{"formula": "InGaZnO4 with an amorphous structure", "case": "O atom (bonded to 1 In and 3 Zn; 2.60 Å from the defect) at an O vacancy holding one H (charge -1; as H on metal; the missing O was bonded to 2 In and 2 Zn; nearest metals Zn at 1.6 Å, Zn at 2.2 Å, In at 2.3 Å, In at 2.6 Å and Zn at 3.1 Å)", "xc": "LAK on r2SCAN geometries", "remark": "such values missed their lab check; a learned potential made the glass; it may ionize in a larger cell; metals trap two of the electrons, and in HSE06 such forms are almost never as stable as charge +1; includes a lasting rearrangement of the glass", "oxygen-17 quadrupolar coupling C_Q [MHz]": 1.43}